Calculated properties

| Crystal | Symmetry | Functional | Result |
|---|---|---|---|
| InNi2Zn | #194 | HSE12 | density of states within about 0.2 eV of the Fermi energy 0.348 states/eV per atom |
| Fe2WZr | #123 | rMS-RPBEl | total magnetic moment per atom 0.52 μB per atom |